Calculated properties

Q: What does HSE give for Hf1 Li4 Na4 O8 Sn1 [P-1] (remark: doubtful: it includes the strain energy of another functional's geometry)?
A: The mixing energy relative to Na2Li2HfO4 and Na2Li2SnO4 in the C2/m structure is 7.278 meV atom⁻¹.

Q: What does r²SCAN give for Fe1 In1 O6 Zn3 [R3m] (remark: not the ground state)?
A: The N(E) within ~0.4 eV of E_F is 0.139 states/eV per atom, the spin polarization near the Fermi level is 54.98 % and the largest on-site spin moment is 4.019 μ_B.

Task: estimate the GGA-PBEsol result for Ba3 Cu4 Sb4 [C2/m].
Answer: average volume per atom 25.6 Å³/atom

Task: estimate the r2SCAN+D3(BJ)-ATM result for Sc8 Se1 Si3 Te4 [R-3m].
Answer: N(E) within ~0.4 eV of E_F 0.331 states/eV per atom

Task: estimate the HSE result for the (100) surface of NaLiTe [P4/nmm] (9.0 Å film).
Answer: surface energy σ 0.38 J/m2

Q: What does MS-B86bl give for a (010)-oriented film of Ca1 N6 Zr5 (film thickness ~15 Å, {110}-oriented with respect to the parent cubic axes)?
A: The work function is 2.45 eV.

Q: What does LDA give for Se_P (site 1 of 3) in Co12 P7 Y2 [P-6] (1 out of 14) (remark: doubtful: the cells may differ in a second way, such as a distortion that only some of them made, so their differences needn't come from the stated change)?
A: The N(E) within ~0.4 eV of E_F is 0.781 states/eV per atom, the spin polarization near the Fermi level is -4.25 %, the M_tot per cell is 7.473 μ_B and the largest on-site spin moment is 0.547 μ_B.

Task: estimate the r²SCAN result for Pt2NiCuAl6 [P3m1].
Answer: N(E) within ~0.4 eV of E_F 0.195 states/eV per atom

Q: What does HSE give for Ag4 Al7 [C2/m] (remark: doubtful: it includes the strain energy of another functional's geometry)?
A: The formation enthalpy is -0.03 eV/atom.

Q: What does GGA-PBEsol give for P_O (next to 1 Ga and 2 Ta) in wolframite-type gallium orthotantalate [P2/c] (1 out of 16)?
A: The M_tot per cell is 1 μ_B and the largest on-site spin moment is 0.119 μ_B.

Q: What does GGA-PBEsol give for V_Ba[0] in Ba2 O6 Ta1 Ti1 [Fm-3m] (40 atoms/cell)?
A: The N(E) within ~0.4 eV of E_F is 0.178 states/eV per atom.

Q: What does r2SCAN+SOC give for Bi5 Sb7 [Cm] (remark: doubtful: it includes the strain energy of another functional's geometry)?
A: The formation enthalpy is 0.02 eV/atom.

Q: What does LDA give for a (001)-oriented film of As2 Hf1 Ni1 (film thickness ~13 Å, plane indexed on the ordered lattice, P replacing the outermost As atoms)?
A: The work function is 4.57 eV.

Task: estimate the SevenNet-0 (machine-learned potential) result for La substituting for Gd (18-fold site) in Gd2Ni12As7 [P-6] (1 in 4).
Answer: substitution energy 0.17 eV

Q: What does GGA-PBEsol give for a (100)-oriented surface of Ge1 Pt1 U1 [Imm2] (4.3-Å-thick slab)?
A: The average distance from each atom to its closest neighbor is 2.676 Å, the vertical distance between the film's topmost and bottommost nuclei is 2.833 Å and the minimum atomic pair distance r_min is 2.619 Å.

Q: What does r2SCAN+D3(BJ) give for B_N (next to 3 Ti and 3 Zr) in N4 Ti1 V2 Zr1 [R-3m] (with 12.5% boron)?
A: The N(E) within ~0.4 eV of E_F is 0.576 states/eV per atom.

Task: estimate the r²SCAN result for Ba3 La1 Mg4 [P4/mmm].
Answer: N(E) within ~0.2 eV of E_F 0.855 states/eV per atom

Q: What does GGA-PBEsol give for Fr4 Hf1 Te4 [I-42m]?
A: The θ_D^el is 78.45 K.

Q: What does HSE give for Ba3CaZn2N2Sb2 [Pm]?
A: The mixing energy relative to Ca2ZnNSb and Ba2ZnNSb in the P21/m structure is 14.94 meV atom⁻¹.

Task: estimate the HSE result for Al2 Ca1 Zn4 [I4/mmm].
Answer: theoretical bandgap 0.00 eV

Task: estimate the HISS result for a neutral In-on-Al antisite in HfZrInAl [P4mm] (32-atom cell).
Answer: N(E) within ~0.4 eV of E_F 0.497 states/eV per atom

Q: What does HSE give for a (100)-oriented surface of Ag1 Cu9 [Cmmm] (3.6-Å-thick slab)?
A: The work function is 4.51 eV.

Q: What does r2SCAN+D3(BJ)-ATM give for Ge_Te[0] in a sheet of germanium monotelluride (32-atom supercell, Te-rich conditions)?
A: The energy of formation is 1.40 eV.

Q: What does GGA-PBEsol give for As substituting for Ta in θ-TaN [P-6m2] (1 in 18)?
A: The substitution energy is 4.90 eV.

Q: What does TM give for the (010) surface of CsLiCd3O4 [Cm] (3.7 Å film)?
A: The ionization energy is 3.33 eV.

Task: estimate the r²SCAN result for a (100)-oriented surface of Ba1 Ca4 Sr8 [I4/m] (7.4-Å-thick slab).
Answer: N(E) within ~0.2 eV of E_F 1.286 states/eV per atom

Task: estimate the rev-vdW-DF2 result for Nb1 Pt2 Se3 Te3 [Cm].
Answer: average volume per atom 24.6 Å³/atom

Q: What does GGA-PBEsol give for S_Se in titanium(II) selenide [P-6m2] (1 out of 18)?
A: The substitution energy is -0.66 eV.

Task: estimate the SevenNet-l3i5 (machine-learned potential) result for Bi1 O4 Se2 Y3 [Amm2].
Answer: formation enthalpy -2.52 eV/atom

Task: estimate the GGA-PBEsol result for Br1 H1 Na2 O1 [P21/m].
Answer: formation enthalpy -1.49 eV/atom

Q: What does GFN1-xTB (tight binding) give for V_Si[0] (site 3 of 3) in C1 Ge2 Si3 [Cm] (36 atoms/cell)?
A: The N(E) within ~0.4 eV of E_F is 0.289 states/eV per atom.

Q: What does GGA-PBEsol give for strontium iron niobate [P21/c] (remark: not the ground state)?
A: The bulk elastic modulus is 150 GPa.